DFT results

1. cubic Hf3N4: r2SCAN Hf-site Vzz 31.6 ×10²¹ V/m², η of the EFG at Hf 0.00, Hf quadrupolar coupling constant CQ (absolute value) 2574 MHz, highest-frequency Hf NQR line 552 MHz, N-site Vzz 0.94 ×10²¹ V/m², η of the EFG at N 0.00
2. CaRh2Ga2B (#123): r2SCAN Ga-site Vzz -4.11 ×10²¹ V/m², η of the EFG at Ga 0.00, Ga quadrupolar coupling constant CQ (absolute value) 17.0 MHz, highest-frequency Ga NQR line 8.49 MHz, B-site Vzz 1.82 ×10²¹ V/m², η of the EFG at B 0.00
3. Ag8Zn4Ga (#12): r2SCAN Ga-site Vzz -1.53 ×10²¹ V/m², η of the EFG at Ga 0.04, Ga quadrupolar coupling constant CQ (absolute value) 6.33 MHz, highest-frequency Ga NQR line 3.17 MHz
4. Ti5As2S (#55): r2SCAN As-site Vzz -5.43 ×10²¹ V/m², η of the EFG at As 0.77, As quadrupolar coupling constant CQ (absolute value) 40.9 MHz, highest-frequency As NQR line 22.4 MHz, S-site Vzz -2.15 ×10²¹ V/m², η of the EFG at S 0.36
5. Na4PbS4 (#114): r2SCAN S-site Vzz 16.6 ×10²¹ V/m², η of the EFG at S 0.11, S quadrupolar coupling constant CQ (absolute value) 27.9 MHz, highest-frequency S NQR line 14.0 MHz
6. AgCu2GeF8 (#2): r2SCAN+U Ag-site Vzz -10.1 ×10²¹ V/m², η of the EFG at Ag 0.83, Cu-site Vzz 9.78 ×10²¹ V/m², η of the EFG at Cu 0.24, Cu quadrupolar coupling constant CQ (absolute value) 52.0 MHz, highest-frequency Cu NQR line 26.3 MHz
7. V3SCl7 (#8): r2SCAN+U+rVV10 S-site Vzz 0.68 ×10²¹ V/m², η of the EFG at S 0.59, S quadrupolar coupling constant CQ (absolute value) 1.15 MHz, highest-frequency S NQR line 0.605 MHz
8. Ge3VCl9 (#9): r2SCAN+U+rVV10 V-site Vzz -8.25 ×10²¹ V/m², η of the EFG at V 0.34, V quadrupolar coupling constant CQ (absolute value) 10.4 MHz, highest-frequency V NQR line 2.20 MHz
9. Y4GeSb2Se (#10): r2SCAN+rVV10 Ge-site Vzz -0.90 ×10²¹ V/m², η of the EFG at Ge 0.20, Ge quadrupolar coupling constant CQ (absolute value) 4.25 MHz, highest-frequency Ge NQR line 0.706 MHz, Se-site Vzz 2.57 ×10²¹ V/m², η of the EFG at Se 0.88
10. BaPo(BO3)2 (#148): r2SCAN Ba-site Vzz -8.14 ×10²¹ V/m², η of the EFG at Ba 0.00, Ba quadrupolar coupling constant CQ (absolute value) 46.4 MHz, highest-frequency Ba NQR line 23.2 MHz, B-site Vzz 2.64 ×10²¹ V/m², η of the EFG at B 0.00
11. BaCeAuTeSe2 (Cmcm): r2SCAN+rVV10 Se-site Vzz 20.1 ×10²¹ V/m², η of the EFG at Se 0.08
12. Sc3Au9Zn2 (#71): r2SCAN Zn-site Vzz 1.69 ×10²¹ V/m², η of the EFG at Zn 0.60, Zn quadrupolar coupling constant CQ (absolute value) 5.00 MHz, highest-frequency Zn NQR line 1.41 MHz
13. C10H12ClF6N4OPPtS (#2): r2SCAN+rVV10 S-site Vzz -7.56 ×10²¹ V/m², η of the EFG at S 0.78, S quadrupolar coupling constant CQ (absolute value) 12.7 MHz, highest-frequency S NQR line 6.96 MHz, Cl-site Vzz 22.5 ×10²¹ V/m², η of the EFG at Cl 0.15
14. CsAg2ReBr8 (#2): r2SCAN+rVV10 Cs-site Vzz -4.81 ×10²¹ V/m², η of the EFG at Cs 0.79, Cs quadrupolar coupling constant CQ (absolute value) 0.399 MHz, highest-frequency Cs NQR line 0.080 MHz, Ag-site Vzz -3.87 ×10²¹ V/m², η of the EFG at Ag 0.36
15. K2UZrO6 (#225): r2SCAN K-site Vzz 0.00 ×10²¹ V/m², U-site Vzz 0.00 ×10²¹ V/m², Zr-site Vzz 0.00 ×10²¹ V/m², O-site Vzz 1.65 ×10²¹ V/m², η of the EFG at O 0.00, O quadrupolar coupling constant CQ (absolute value) 1.02 MHz
16. fergusonite TmNbO4: r2SCAN Nb-site Vzz -9.71 ×10²¹ V/m², η of the EFG at Nb 0.61, Nb quadrupolar coupling constant CQ (absolute value) 75.2 MHz, highest-frequency Nb NQR line 12.1 MHz
17. Ba4Cu3O6Se (#229): r2SCAN Ba-site Vzz 21.6 ×10²¹ V/m², η of the EFG at Ba 0.00, Ba quadrupolar coupling constant CQ (absolute value) 123 MHz, highest-frequency Ba NQR line 61.5 MHz, Cu-site Vzz -0.67 ×10²¹ V/m², η of the EFG at Cu 0.00
18. pyrochlore Dy2Tc2O7: r2SCAN Tc-site Vzz 8.53 ×10²¹ V/m², η of the EFG at Tc 0.06, Tc quadrupolar coupling constant CQ (absolute value) 26.6 MHz, highest-frequency Tc NQR line 4.44 MHz
19. LaCdSnH (#129): r2SCAN Sn-site Vzz 6.88 ×10²¹ V/m², η of the EFG at Sn 0.00, H-site Vzz -0.14 ×10²¹ V/m², η of the EFG at H 0.00, H quadrupolar coupling constant CQ (absolute value) 0.0095 MHz, highest-frequency H NQR line 0.0072 MHz
20. Fr3TiTe3 (C2/m): r2SCAN+rVV10 Ti-site Vzz 5.92 ×10²¹ V/m², η of the EFG at Ti 0.79, Ti quadrupolar coupling constant CQ (absolute value) 35.4 MHz, highest-frequency Ti NQR line 7.07 MHz
21. NiGeTeO6 (P-31c): r2SCAN+U Ni-site Vzz -0.45 ×10²¹ V/m², η of the EFG at Ni 0.00, Ni quadrupolar coupling constant CQ (absolute value) 1.76 MHz, highest-frequency Ni NQR line 0.881 MHz, Ge-site Vzz 2.39 ×10²¹ V/m², η of the EFG at Ge 0.00
22. Bi3AlSe6 (#36): r2SCAN+rVV10 Al-site Vzz -1.12 ×10²¹ V/m², η of the EFG at Al 0.04, Al quadrupolar coupling constant CQ (absolute value) 3.96 MHz, highest-frequency Al NQR line 1.19 MHz
23. YNiCu2 (#63): r2SCAN Y-site Vzz 3.98 ×10²¹ V/m², η of the EFG at Y 0.09, Ni-site Vzz 5.20 ×10²¹ V/m², η of the EFG at Ni 0.26, Ni quadrupolar coupling constant CQ (absolute value) 20.4 MHz, highest-frequency Ni NQR line 10.3 MHz
24. AgTe2S4 (#12): r2SCAN+rVV10 Ag-site Vzz 16.6 ×10²¹ V/m², η of the EFG at Ag 0.60
25. AgPH2Se4 (#1): r2SCAN Ag-site Vzz 2.93 ×10²¹ V/m², η of the EFG at Ag 0.54, P-site Vzz -4.03 ×10²¹ V/m², η of the EFG at P 0.74
26. SrYCu10 (#47): r2SCAN Sr-site Vzz 6.96 ×10²¹ V/m², η of the EFG at Sr 0.11, Sr quadrupolar coupling constant CQ (absolute value) 51.3 MHz, highest-frequency Sr NQR line 8.54 MHz, Y-site Vzz 6.78 ×10²¹ V/m², η of the EFG at Y 0.24
27. CsLa2AgSe4 (#63): r2SCAN+rVV10 La-site Vzz 2.79 ×10²¹ V/m², η of the EFG at La 0.10, La quadrupolar coupling constant CQ (absolute value) 13.9 MHz, highest-frequency La NQR line 2.97 MHz
28. SnIrO4 (#65): r2SCAN Sn-site Vzz -6.04 ×10²¹ V/m², η of the EFG at Sn 0.53
29. K2SnS2 (#14): r2SCAN+rVV10 Sn-site Vzz -18.6 ×10²¹ V/m², η of the EFG at Sn 0.44
30. PbCuHgO4 (#74): r2SCAN+U Pb-site Vzz -20.3 ×10²¹ V/m², η of the EFG at Pb 0.39, Cu-site Vzz -15.3 ×10²¹ V/m², η of the EFG at Cu 0.14, Cu quadrupolar coupling constant CQ (absolute value) 81.3 MHz, highest-frequency Cu NQR line 40.8 MHz
31. Sc2PoS2 (#71): r2SCAN+rVV10 S-site Vzz 0.37 ×10²¹ V/m², η of the EFG at S 0.77, S quadrupolar coupling constant CQ (absolute value) 0.613 MHz, highest-frequency S NQR line 0.336 MHz
32. Li3SrCuN2 (I41md): r2SCAN Sr-site Vzz -9.08 ×10²¹ V/m², η of the EFG at Sr 0.60, Sr quadrupolar coupling constant CQ (absolute value) 67.0 MHz, highest-frequency Sr NQR line 10.8 MHz, Cu-site Vzz -8.86 ×10²¹ V/m², η of the EFG at Cu 0.10